First-principles data

[MS-PBEl] zirconium ditelluride (space group R-3m, rhombohedral), atomically thin sheet, 4 ML: density of states within about 0.2 eV of the Fermi energy = 0.259 states/eV per atom
[hybrid DFT (HSE06)] VW intermetallic (space group Cmmm, orthorhombic), (100) facet, 4.6 Å thick layer: density of states within about 0.2 eV of the Fermi energy = 1.250 states/eV per atom